With RPBE on r2SCAN geometries, we obtain for amorphous TaN with one Ta atom replaced by Mg (mean of the per-site values) (remark: not checked against measurements; a learned potential made the glass; some hops end in hardly any well; sites were chosen for an easy hop of the host's atom) a vacancy exchange barrier with a neighboring Ta vacancy of 0.28 eV.
With PBEsol on r2SCAN geometries, we obtain for Mo on Ta's site in amorphous Ta50Si20N30 (mean over sites) (remark: not checked against measurements; a learned potential made the glass; the electronic state varies in some hops; sites were chosen for an easy hop of the host's atom) a vacancy exchange barrier with a neighboring Ta vacancy of 1.83 eV and an excess activation energy of vacancy-mediated hopping over Ta's own (hop barrier difference less vacancy binding) of 0.01 eV.
Calculations on amorphous Ta4N5 with one Ta atom replaced by Pd (mean of the per-site values) with RPBE on r2SCAN geometries (remark: not checked against measurements; a learned potential made the glass; sites were chosen for an easy hop of the host's atom) yield a vacancy exchange barrier with a neighboring Ta vacancy of 0.82 eV.
Calculations on Sn on Ta's site in amorphous TaN (mean over sites) with RPBE on r2SCAN geometries (remark: not checked against measurements; a learned potential made the glass; some hops don't start from their lowest state; only 2 sites gave a value; sites were chosen for an easy hop of the host's atom) yield a vacancy exchange barrier with a neighboring Ta vacancy of 1.23 eV.
Calculations on amorphous TaN with one Ta atom replaced by Al (mean of the per-site values) with PBEsol on r2SCAN geometries (remark: not checked against measurements; a learned potential made the glass; some hops don't start from their lowest state; some hops end in hardly any well; sites were chosen for an easy hop of the host's atom) yield a vacancy exchange barrier with a neighboring Ta vacancy of 0.23 eV.
With r²SCAN, we obtain for Rh on Ta's site in amorphous TaB2 (mean over sites) (remark: not checked against measurements; a learned potential made the glass; sites were chosen for an easy hop of the host's atom) a vacancy exchange barrier with a neighboring Ta vacancy of 0.60 eV.
With RPBE on r2SCAN geometries, we obtain for amorphous Ta4N5 with one Ta atom replaced by Pt (mean of the per-site values) (remark: not checked against measurements; a learned potential made the glass; other atoms move most in some hops; some hops don't start from their lowest state; sites were chosen for an easy hop of the host's atom) a vacancy exchange barrier with a neighboring Ta vacancy of 1.17 eV.
Calculations on Na on Ta's site in amorphous Ta2N (mean over sites) with r²SCAN (remark: not checked against measurements; a learned potential made the glass; other atoms move most in some hops; some hops end in hardly any well; only 1 site gave a value; sites were chosen for an easy hop of the host's atom) yield a vacancy exchange barrier with a neighboring Ta vacancy of 0.52 eV.
With r²SCAN, we obtain for amorphous Ru50Ta50 with one Ta atom replaced by B (mean of the per-site values) (remark: not checked against measurements; a learned potential made the glass; only 1 site gave a value; sites were chosen for an easy hop of the host's atom) a vacancy exchange barrier with a neighboring Ta vacancy of 0.93 eV.
Calculations on amorphous Ta50Si20N30 with one Ta atom replaced by Na (mean of the per-site values) with RPBE on r2SCAN geometries (remark: not checked against measurements; a learned potential made the glass; only 2 sites gave a value; sites were chosen for an easy hop of the host's atom) yield a vacancy exchange barrier with a neighboring Ta vacancy of 0.39 eV and an excess activation energy of vacancy-mediated hopping over Ta's own (hop barrier difference less vacancy binding) of -1.61 eV.
With RPBE on r2SCAN geometries, we obtain for amorphous Ta36Si14N50 with one Ta atom replaced by P (mean of the per-site values) (remark: not checked against measurements; a learned potential made the glass; only 1 site gave a value; sites were chosen for an easy hop of the host's atom) a vacancy exchange barrier with a neighboring Ta vacancy of 1.75 eV.
With PBEsol on r2SCAN geometries, we obtain for amorphous Ta4N5 with one Ta atom replaced by B (mean of the per-site values) (remark: not checked against measurements; a learned potential made the glass; some hops don't start from their lowest state; sites were chosen for an easy hop of the host's atom) a vacancy exchange barrier with a neighboring Ta vacancy of 0.97 eV.